First-principles data

| Formula | Case | Method | Remark | Mixing enthalpy ΔH_mix with respect to HfS2 and HfTe2 in the same 2D structure [meV/atom] |
|---|---|---|---|---|
| ordered HfTe1.75S0.25 | two-dimensional crystal | revPBE | doubtful: it includes the strain energy of another functional's geometry | 3.816 |
| HfTeS | two-dimensional crystal | r²SCAN | doubtful: the cell and its end members may not have kept one structure | 20.68 |